Crystal	Case	Method	Pb 6p contribution to the orbital occupied by the extra electron at the optimized anion geometry [%]	Cl 3p contribution to the orbital occupied by the extra electron at the optimized anion geometry [%]	r_rms of the extra electron's orbital in the relaxed anion [Å]
gaseous PbCl2	name: lead dichloride	ωB97M-V//ωB97X-D3(BJ)	88	9	2.1